First-principles data

[DFT (r2SCAN)] rhombohedral Mg2Cd3Se3Te2 (R3m) (remark: without LO-TO splitting): ω_max(Γ) = 315 cm-1
[r2SCAN+D3(BJ)] Li2GaScO4 (P2/m) (remark: without LO-TO splitting): ω_max(Γ) = 612 cm-1
[DFT (PBEsol)] orthorhombic Ga4NSb3 (Pmm2) (remark: without LO-TO splitting): ω_max(Γ) = 528 cm-1
[DFT (r2SCAN)] Cd5S2Te3 (I-4m2) (remark: without LO-TO splitting): ω_max(Γ) = 255 cm-1